DFT results

Within HSE06 ΔSCF on r2SCAN+rVV10 geometries, an O atom (bonded to H and C, and to Cu of the surface; donating an H bond to O) of intact adsorbed iPrOH on bare Cu2O(111) surface (adsorption density 0.81 nm⁻²) (remark: not checked against measurements; another termination may be more stable; the surface is metastable, as it has a lower form; includes a rearrangement of the slab) is found to have a core-level O 1s binding-energy shift (relative to O bonded to H and C in gaseous iPrOH) of 0.08 eV.

Within transition-state theory on rev-vdW-DF2//r2SCAN+rVV10, the reaction O-Si(NMe2)3* + NH3 → O-Si(NH2)(NMe2)2* + HNMe2 (co-reactant's ligand exchange; following O-H* + Si(NMe2)4 → O-Si(NMe2)3* + HNMe2; the grafted Si is bonded to one O of the surface) on OH-terminated α-cristobalite SiO2(101) with 4.9 OH nm⁻² as single silanols (simulation cell of area 1.63 nm²) (remark: r2SCAN+rVV10 missed its lab check on barriers; a higher saddle may lie on the way) is found to have a log10 of the rate of crossing the barrier in s⁻¹ (from the gas at 1 Torr, per free site, 100 °C) of -11.3, a log10 of the rate of crossing the barrier in s⁻¹ (from the gas at 1 Torr, per free site, 200 °C) of -8.8, a log10 of the rate of crossing the barrier in s⁻¹ (from the gas at 1 Torr, per free site, 300 °C) of -7.2, a log10 of the rate of crossing the barrier in s⁻¹ (from the gas at 1 Torr, per free site, 400 °C) of -6.0, a log10 of the rate constant of crossing the barrier in s⁻¹ (from the adsorbed state, 100 °C) of -9.3 and a log10 of the rate constant of crossing the barrier in s⁻¹ (from the adsorbed state, 200 °C) of -5.2.

A F–Sr defect pair (F(O)–Sr(Hf)) in HfO2 (space group Pca2_1, No. 29) (charge 0, spin 1/2, on the O site with 3 Hf at a mean 2.10 Å, about C1 symmetry, nucleus: Hf with 7 O at 2.01 to 2.33 Å, 2.08 Å from the atom with the most spin) was studied in DD-PBE0 on HSE06 geometries (remark: this charge is never the stable one; the electron may be partly the host's own; the isotropic part lacks core polarization), where its isotropic ¹⁷⁷Hf hyperfine coupling a equals -23.4 MHz and its axial ¹⁷⁷Hf hyperfine coupling b (A∥ = a + 2b) equals -0.92 MHz.

Within HSE06, an O vacancy with added F near the interface of Si4O5N2 on Si(001) (1.5 Å into the amorphous Si4O5N2 from interface 1) (remark: one site in one model; the passivant doesn't stay bonded at the defect; its rebonding leaves an atom further out short of a bond) is found to have a net spin moment (charge state 0) of 1 μB, a length of the F atom's shortest bond, to Si (charge state 0) of 1.650 Å, an intrinsic atomic orbital (IAO) charge of the F atom (charge state 0) of -0.55 e and a largest Hirshfeld spin of one atom, on Si (charge state 0) of 0.37 μB.

One H2 molecule in Si52N56H16 model of Si-rich a-SiN:H with 13% hydrogen content was studied in transition-state theory on r2SCAN+rVV10 (remark: not checked against measurements; the glass is a bond-switching model; uncertain by an order of magnitude or more; a real film may be far more permeable; in some cells what the saddle joins is unconfirmed, or a lower path may be missing, or the top is approximate, as no saddle converged), where its log10 of the permeability in mol/(m s Pa) (dilute gas, 25 °C, median over 5 cells) equals -42.2, its log10 of the permeability in mol/(m s Pa) (dilute gas, 200 °C, median over 5 cells) equals -31.5 and its log10 of the permeability in mol/(m s Pa) (dilute gas, 400 °C, median over 5 cells) equals -26.1.

A Si–Ti defect pair (Si(Zr)–Ti(Zr)) in baddeleyite (ZrO2) (charge 0, atom: Si with 4 O at 1.64 to 1.71 Å and 1 Ti at 2.87 Å, part of the defect) was studied in PBEsol ΔSCF on r2SCAN geometries (remark: such values missed their lab check; the frozen core may make Si's shifts 10 to 20% too large), where its core-level Si 2p binding-energy shift (relative to Si on Zr's site at charge 0) equals -0.08 eV.

A Ga dopant on a C site (Ga(C)) in W2C (space group P-31m, No. 162) (lowest-energy inequivalent site) was studied in RPBE on r2SCAN geometries (remark: not checked against measurements), where its solution energy (against bulk Ga and diamond) equals 4.80 eV.

The removal of one surface atom as Rh(g) on F-covered Rh(100) at a coverage of 7.0 F atoms/nm², starting from the clean surface (cell area 1.15 nm²) was studied in rev-vdW-DF2//r2SCAN+rVV10 (remark: not checked against measurements; an upper bound), where its removal energy (at the easiest site found, with any ligands taken from the surface) equals 6.79 eV.

Within PBEsol on r2SCAN geometries, Si at an Ni site in a-Ni55W45 (mean of the per-site values) (remark: the same calculation in r2SCAN missed its lab check; a learned potential made the glass; only 2 sites gave a value; sites were chosen for an easy hop of the host's atom) is found to have an activation energy of the vacancy hop relative to Ni's own (barrier difference less binding) of -0.02 eV.

A Ca–vacancy defect pair (Ca(Ga)–Vac(Ga)) in β-Ga2O3 (first Ga site 4-coordinate by O, mean 1.84 Å, second Ga site 6-coordinate by O, mean 2.00 Å, spin-only moments 1 μB (charge +1) and 2 μB (charge 0)) was studied in r2SCAN (remark: the same atoms are lower as another defect; the spin is unsure; may be a broken-symmetry spin state; this method missed its lab check), where its transition level above valence band (+1/0) equals 0.32 eV and its transition level below conduction band (+1/0) equals 2.70 eV.

An In atom (neighbours O at 2.10, 2.12, 2.18, 2.24, 2.26 and 2.44 Å; nearest metal Ga at 3.06 Å; 4.8 Å from the defect) at an O vacancy with one H 3.2 Å away (charge 0; as H on metal; the missing O was bonded to 1 In and 2 Ga; the metals nearest to the vacant site are In at 1.6 Å, Ga at 2.0 Å, Ga at 2.7 Å, Ga at 3.5 Å and In at 3.7 Å) in amorphous oxide of In and Ga in the atomic ratio 1:1 was studied in r2SCAN (remark: a learned potential made the glass; this form is never the stable one in HSE06), where its net s spin on the atom (in its PAW sphere) equals 0.002 electrons, its net p spin on the atom (in its PAW sphere) equals 0.001 electrons and its net d spin on the atom (in its PAW sphere) equals 0.001 electrons.

Within HSE06, B on Si's site next to Cl on C's site in 4H-SiC (space group P63mc) (4H polytype, charge +1, spin 1/2, on the hexagonal site of C and the quasi-cubic site of Si, about C1 symmetry, nucleus: Si with 3 C at 1.83 Å, 1 Cl at 2.48 Å and 3 Si at 2.64 Å, with the most spin) (remark: the isotropic part lacks core polarization) is found to have an isotropic ²⁹Si hyperfine coupling a of -102 MHz and an axial ²⁹Si hyperfine coupling b (A∥ = a + 2b) of -46.5 MHz.